Within MGGAC, LuSbO4 (P2/c) is found to have a calculated smallest direct gap of 3.416 eV.
Within AK13, CaTlO6I (P312) is found to have a calculated smallest direct gap of 2.826 eV.
Within HISS+SOC, Au2ZnCl4 (I-42m) is found to have a calculated smallest direct gap of 2.632 eV and a hole mass (harmonic mean over directions) of 1.271 m_e.
Sn2PbSiO8 (Cmmm) was studied in DFT-PBEsol, where its calculated smallest direct gap equals 0.182 eV.
Ga3BP4 (P-4m2) (biaxial ε∥ = +1.5%, (001) plane) was studied in DSH, where its calculated smallest direct gap equals 1.506 eV.
Within PBE0, CuSi2P3 (Imm2) (pressure: 3 GPa) is found to have a calculated smallest direct gap of 0.957 eV.
Within r2SCAN+D3(BJ), Sc2SbAsO6 (R3m) is found to have a calculated smallest direct gap of 4.423 eV.
Within evGW@r2SCAN, MgZn5S6 (P3m1) is found to have a calculated smallest direct gap of 4.204 eV.